DFT results

[r2SCAN] semseyite (Pb9Sb8S21): ΔHf = -0.51 eV per atom
[HSE06] TaWMo4RhIr (space group Pmm2): ΔHf = -0.09 eV per atom
[PBEsol] Cu6Ir (space group Fmmm): ΔHf = 0.11 eV per atom
[rVV10] Ag2IrCl6 (space group R-3): ΔHf = -0.66 eV per atom
[HSE06] Na2O (space group P42/mnm) (remark: doubtful: it includes the strain energy of another functional's geometry): ΔHf = -1.18 eV per atom; vs experiment: Na2O (Fm-3m): formation enthalpy -414.22 kJ/mol (298.15 K)
[PBEsol] CuAu5Ag (space group Imm2): ΔHf = -0.02 eV per atom
[vdW-DF] In2IrCa (space group Cmcm) (remark: doubtful: it includes the strain energy of another functional's geometry): ΔHf = -0.41 eV per atom
[MACE-MPA-0 (machine-learned potential)] ZnAuAs (space group P-42m): ΔHf = -0.03 eV per atom
[rev-vdW-DF2] BaAs2F8 (space group C2/m): ΔHf = -2.61 eV per atom
[PET-MAD-S 1.6 (machine-learned potential)] Sc3Ra2BaSi3H3 (space group R3): ΔHf = -0.51 eV per atom
[HSE06] GaZn5Mn2 (space group Pbam): ΔHf = -0.05 eV per atom
[TPSS] Ga2In3P2Sb3 (space group C2) (remark: doubtful: it includes the strain energy of another functional's geometry): ΔHf = -0.14 eV per atom
[r2SCAN] GaNiFeTi (space group F-43m) (remark: not the ground state): ΔHf = -0.41 eV per atom
[PBEsol] Co5IrWTa (space group Amm2): ΔHf = -0.26 eV per atom
[WC] W2MnPtNi2 (space group P4mm) (remark: not the ground state; doubtful: it includes the strain energy of another functional's geometry): ΔHf = 0.00 eV per atom
[MACE-MPA-0 (machine-learned potential)] MgCa2S3 (space group P-3m1): ΔHf = -1.90 eV per atom